DFT results

## LaPt₂Al₂B (space group P4/mmm)
MACE-MPA-0 (machine-learned potential) results
lowest Γ-point phonon frequency excluding acoustic modes (imaginary reported as negative): -55.01 1/cm

## NiCo₂Pd (space group P4mm)
DFT (PBEsol) results
formation energy per atom: 0.0 eV per atom

## TiPd₇ (space group I4/mmm), biaxial ε∥ = -1.2%, (100) plane
DFT (PBEsol) results
DOS within ~0.2 eV of EF: 0.875 states/eV per atom
strain-induced change in total energy: 2.739 meV/atom
half-trace of the in-plane stress tensor (compression negative): -2.473 GPa

## Na₂CdI₄ (space group Cmmm)
r2SCAN+D3(BJ)-ATM results
average high-frequency dielectric constant: 3.669
n∞ (orientational average): 1.915